HSE06 hybrid DFT predicts that Sc2C (space group P-3m1) (+0.5% biaxial strain in the (0001) plane) has a lowest optical phonon at the zone centre (negative if imaginary) of 202.4 cm⁻¹.
DFT (PBEsol) gives RuCu2Al3 (space group P-3m1) a bulk modulus of 159 GPa.